Formula & Space group & Method & Remark & Magnetic moment per atom [μB per atom] \\
\hline
ZnTaN$_{2}$ & R3m & r2SCAN & - & 0.00 \\
Nb$_{2}$OTe$_{2}$ & P2$_{1}$/m & r2SCAN+rVV10 & the magnetic order is undecided & 0.02 \\
Ir$_{4}$B & Pm & r2SCAN & - & 0.00 \\
kotoite-type Mg$_{3}$(BO$_{3}$)$_{2}$ & - & r2SCAN & - & 0.00 \\
Mo2CoB2 & P4/mbm & r2SCAN & the magnetic order is undecided & 0.00 \\
KCo$_{2}$S$_{2}$ & I4/mmm & r2SCAN & the magnetic order is undecided & 1.00 \\
Mn$_{2}$AlGe$_{2}$ & P2$_{1}$/m & r2SCAN & - & 0.00 \\
Zr$_{2}$WSe$_{7}$ & P$\bar{3}$m1 & r2SCAN+rVV10 & the magnetic order is undecided & 0.04 \\